Calculated properties

[r2SCAN ΔSCF on HSE06 geometries] slab of GaN with Si₃N₄-covered polar faces, N atom (bonded to 1 H at 1.02 Å and 2 Si at 1.71 to 1.75 Å; 3.2 Å from the defect's centre; 2.2 Å into the amorphous Si3N4 from the interface at the N face (000-1) of GaN) at an N vacancy (charge +3; 5.3 Å into the amorphous Si3N4 from the interface at the N face (000-1) of GaN) in a stack (remark: atoms' shifts narrowly missed their lab check; one small model of the interface; includes a wider rearrangement of the stack; includes this model's interface dipole): N 1s binding energy shift referenced to the average in the interior of defect-free GaN = 1.12 eV
[r2SCAN+rVV10] a free-standing (011) film of 8 cation layers cut from polar orthorhombic (Pca21) ZrO2, polar axis c, with 3 × (O replaced by NH) on each face per 38 Å² cell (remark: not checked against measurements; sensitive to the arrangement of H; the k-mesh can miss a band edge): electron affinity (EA) based on the bulk conduction band edge, on the face with negative polarisation charge = 1.14 eV
[r2SCAN ΔSCF] HfZrO₄ in Pc, Al–Ta complex (Al(Zr)–Ta(Hf)), polar orthorhombic phase, Hf and Zr in alternate (001) planes, charge 0, atom: Ta with 7 O at 1.93 to 2.25 Å, part of the defect (remark: such values missed their lab check, which had only other elements; the frozen core may make Ta's shifts 10 to 20% too large): Ta 4f core-level binding energy shift relative to substitutional Ta on the Hf site in charge state +1 = -0.34 eV, initial-state contribution to the Ta 4f core-level shift relative to substitutional Ta on the Hf site in charge state +1 = -0.35 eV, final-state contribution to the Ta 4f core-level shift relative to Ta on the Hf site in charge state +1 = 0.01 eV
[r²SCAN] ZrB₂ in P6/mmm, Taᵢ diffusion (remark: not checked against measurements): barrier to migration parallel to the (001) plane = 1.88 eV, upper-bound activation energy for migration in three dimensions = 2.35 eV
[r²SCAN] amorphous mixed oxide of indium, gallium and zinc in the atomic proportions 1:1:2, Zn atom (bonded to 4 O; 3.76 Å from the defect) at interstitial H (charge -1; as H on metal; nearest metals Zn at 1.6 Å, In at 1.9 Å, Ga at 2.5 Å, Ga at 3.0 Å and Ga at 3.4 Å) (remark: such values missed their lab check; a learned potential made the glass; usually not the lowest form at this charge; includes a lasting rearrangement of the glass): nuclear quadrupole coupling constant C_Q of ⁶⁷Zn = -26.9 MHz, asymmetry η_Q of the quadrupole coupling tensor = 0.73
[HSE06] monoclinic Ga₂O₃, Hf–vacancy complex (Hf(Ga)–v(Ga)), charge 0, spin 1, on the Ga site with 4 O at a mean 1.84 Å and the Ga site with 4 O at a mean 1.84 Å, about C2h symmetry, nucleus: Ga with 4 O at 1.83 to 1.88 Å, 3.28 Å from the atom with the most spin, mean of 4 alike (remark: the isotropic part lacks core polarization): ⁶⁹Ga A-tensor eigenvalue of least magnitude = -1.03 MHz, intermediate-magnitude principal value of the ⁶⁹Ga hyperfine tensor = -1.58 MHz, largest-magnitude principal value of the ⁶⁹Ga hyperfine tensor = -1.66 MHz
[rev-vdW-DF2] bare (111)-oriented aluminum surface, ordered monolayer of the thiol C11H24OS (R-SH → RS* + ½ H2, R = 11-hydroxyundecyl) (remark: not checked against measurements; a thicker slab binds a little more weakly; a small difference, which magnifies errors): grafting energy per additional molecule between grafting densities of 3.63 and 4.15 nm⁻² (negative = favourable) = -2.0 eV, grafting energy per additional molecule between grafting densities of 4.15 and 4.84 nm⁻² (negative = favourable) = -1.7 eV
[LAK on r2SCAN geometries] amorphous In-Ga oxide (In:Ga = 2:1), O atom (bonded to 2 In and 1 Ga; 3.53 Å from the defect) at an O vacancy holding two H (charge +2; as one H on metal and a hydroxyl; the missing O was bonded to 1 In and 2 Ga; nearest metals Ga at 1.8 Å, Ga at 2.0 Å, In at 2.6 Å, In at 3.3 Å and In at 3.3 Å) (remark: such values missed their lab check; a learned potential made the glass; includes a lasting rearrangement of the glass): electric quadrupole coupling constant C_Q of the O-17 nucleus = 2.63 MHz
[RPBE on rescaled PBEsol geometries] Rh in Fm3̄m, [11̄0] step on the (110) surface, no reconstruction, monolayer-high (remark: not checked against measurements; not converged with the slab's thickness or the k-mesh; not resolved from the numerical error): A in the step energy per length β(w) = β_0 + A/w² (w = terrace width) = 70 meV Å
[r²SCAN] alpha-quartz SiO2 in P3221, F on O's site next to interstitial H, net spin 0 μB at charge +2 and 1 μB at charge +1, in a metastable form at charge +1 (remark: one charge is never the lowest (negative U); the pair isn't bound at some charges; the carrier changes its orbital on the way; one vibration describes it poorly; from an extrapolated curve; such barriers missed their lab check, and real ones can be far lower): classical thermal barrier for electron capture from the 1D configuration-coordinate model, starting charge state +2 = 0.03 eV, non-radiative electron-capture barrier by Marcus theory, starting from charge state +2 = 0.00 eV, height of the crossing point above the initial-state minimum in the configuration coordinate diagram, hole capture at q = +1 = 0.01 eV, Marcus hole-capture barrier, q = +1 = 0.07 eV
[r2SCAN+rVV10 on rev-vdW-DF2 geometries] bare (111)-oriented iridium surface, ordered monolayer of the phosphonic acid C2H7O3P (R-PO(OH)2 → RPO3H* + ½ H2, R = ethyl), 1-molecule cell, 5.24 molecules/nm² (remark: not checked against measurements): work function of the bare surface = 5.64 eV
[r²SCAN] O interstitial near the amorphous SiO₂/amorphous InGaZnO₄ interface, 1.2 Å into the amorphous InGaZnO4 from interface 1, bonded to 1 In + 1 O at charge +2, bonded to 2 Ga + 1 In at charge -2 (remark: one site in one model; the defect moves or rebonds away from this site; not converged with the cell's size; the same calculation in HSE06 missed its lab check): defect effective U parameter centered on charge state -1 = -0.48 eV
[PBE0-D3(BJ)/SMD//B3LYP-D4 with 12 explicit outer waters] complex formation in water (C₅H₇O₂⁻ + [Ir(H₂O)₆]³⁺ ⇌ [Ir(C₅H₇O₂)(H₂O)₄]²⁺ + 2 H₂O), ligand, in any protonation state: acetylacetonate (remark: the same calculation in ωB97M-V/SMD missed its lab check; the method's mean absolute error on like measurements is 3.3 log units): log stability constant (log₁₀ K) at 25 °C = 16.5
[r2SCAN with half a core hole] amorphous In2O3, O atom (neighbours In at 2.07 Å (which has 5 O), In at 2.14 Å (5 O), In at 2.16 Å (6 O)), defect-free, quenched sample 7, 1 eV broadening, energy scale calibrated to ZnO's measured peak (remark: such values missed their lab check; a learned potential made the glass): photon energy at which the O K-edge absorption cross section first reaches 0.25 Mb = 531.17 eV, O K-edge XAS centroid (528–548 eV) = 538.16 eV, energy of the 1st of 2 peaks in the oxygen K-edge X-ray absorption spectrum = 533.6 eV, energy of the 2nd of 2 peaks in the O K-edge XANES = 543.0 eV
[RPBE] Cl substituting for Si at the coincidence interface of B20 CoSi(001) with TiN(001), 1 solute per 0.77 nm², 4:9 surface unit cell match, twist angle 0°, TiN strain -2.4% and -2.4% (remark: the same calculation in r2SCAN missed its lab check; an idealized interface, with no sites tried inside the TiN; the interface was relaxed in a higher electronic state; the host has moments that may be an artifact): Rice-Wang ΔW_sep per solute, solute retained on the cleaved CoSi surface (< 0 embrittling) = -1.85 eV
[LAK on r2SCAN geometries] InGaZnO₄ with an amorphous structure, Ga atom (bonded to 4 O; 3.90 Å from the defect) at an O vacancy holding one H (charge -1; as H on metal; the missing O was bonded to 2 Ga and 1 Zn; nearest metals Ga at 1.5 Å, Ga at 1.5 Å, Zn at 2.0 Å, Zn at 3.8 Å and In at 3.8 Å) (remark: such values missed their lab check; a learned potential made the glass; metals trap two of the electrons, and in HSE06 such forms are almost never as stable as charge +1): ⁷¹Ga quadrupolar coupling constant C_Q = -8.2 MHz
[r²SCAN] Ru in P6₃/mmc, complex of an interstitial O atom and a substitutional S_Ru defect, supercell of 96 sites, d_pair = 3.34 Å, no host neighbors in common, CN(O–Ru) = 4: off-center displacement of S = 0.51 Å
[r²SCAN] amorphous mixed oxide of indium, gallium and zinc in the atomic proportions 1:3:6, O atom (bonded to 2 Ga and 1 Zn; 1.76 Å from the defect) at interstitial H (charge -1; as a hydroxyl; nearest metals Zn at 2.4 Å, Ga at 2.4 Å, Zn at 2.5 Å, Zn at 2.6 Å and Ga at 2.6 Å) (remark: not checked against measurements; a learned potential made the glass; metals trap two of the electrons, and in HSE06 such forms are almost never as stable as charge +1; includes a lasting rearrangement of the glass; without the cell's charged background, about 0.2 eV higher per unit of positive charge; with the core hole its sign may differ): initial-state O 1s core-level binding energy shift relative to the O average in the defect-free film = 0.40 eV, initial-state ΔBE(O 1s) vs. the same atom without the defect = -0.01 eV
[PBEsol on rescaled r2SCAN geometries] TaC in Fm3̄m, isolated 1.79 nm thick (100) slab, 8-layer slab (remark: this method missed its lab check on elements' work functions): WF = 3.74 eV
[ωB97M-V/SMD//B3LYP-D4] first intermediate in the aqueous cleavage of the Si-Si bond of SiH2(OH)-SiH3 (a cluster model of silicon) by HF2⁻ with NH4⁺, 3 further explicit waters, etchant at 1 mol/L, its parts already together, associative path; at this point: adduct: Si(central)–Si(leaving) Wiberg index = 0.96, partial charge on the central Si from IAO population analysis = 0.91 e, leaving-silicon IAO charge = 0.32 e, bond order (Wiberg) of the new Si–F linkage = 0.47
[r²SCAN] In-Ga-O in the amorphous phase (In:Ga at. ratio 1:1), O atom (bonded to 2 In and 1 Ga; 2.68 Å from the defect) at an O vacancy holding one H (charge -1; as H on metal; the missing O was bonded to 1 In and 2 Ga; nearest metals Ga at 1.7 Å, In at 2.0 Å, Ga at 3.0 Å, Ga at 3.5 Å and Ga at 3.5 Å) (remark: not checked against measurements; a learned potential made the glass; it may ionize in a larger cell; metals trap two of the electrons, and in HSE06 such forms are almost never as stable as charge +1; includes a lasting rearrangement of the glass; without the cell's charged background, about 0.2 eV higher per unit of positive charge; with the core hole its sign may differ): initial-state O 1s core-level binding energy shift relative to the O average in the defect-free film = 0.32 eV, initial-state ΔBE(O 1s) vs. the same atom without the defect = 0.31 eV
[r2SCAN-D4/SMD//B3LYP-D4] breaking of the silicon–silicon bond in SiH₃-SiH₃ (a molecular model of silicon) by the OH⁻ ion in water, associative attack at 1 molar etchant, with 6 more water molecules included explicitly (remark: this method missed its lab check): overall free-energy barrier ΔG‡ (25 °C, largest climb from the reactants or any earlier minimum) = 53.1 kJ/mol, log10 of the reaction rate per bond in 1/s from the Eyring equation at 25 °C with 1 M etchant = 3.5
[r²SCAN] HfN in Fm3̄m, fully relaxed (110)[11̄0] shear deformation: τ_true at shear strain γ = 1.4% = 3.68 GPa, τ_true at shear strain γ = 3.5% = 8.88 GPa, τ_true at shear strain γ = 7% = 16.7 GPa
[HSE06-D3(BJ)//r2SCAN+rVV10] Si(100)-(2×1), with one F on each dimer atom, etch step ClF(g) → Cl (on the site's own Si) + F (on a further Si and a further Si), with the surface's Si-Si parted (the first reaction of ClF near the Si-Si dimer bond of (*Si)2(*SiF)SiF), 1.18 nm² cell (remark: its k-points omit Γ, so the gap may be too wide): computed band gap of the thin slab before the reaction step, including surface states = 1.88 eV, E_HOMO (slab, before reaction, vs. vacuum) = -7.12 eV, lowest unoccupied level of the slab relative to the vacuum level before reaction = -5.24 eV, computed HOMO–LUMO gap of the thin slab at the transition state, including surface states = 0.84 eV, computed bandgap of the thin slab with surface states in the adsorbed-product configuration = 1.66 eV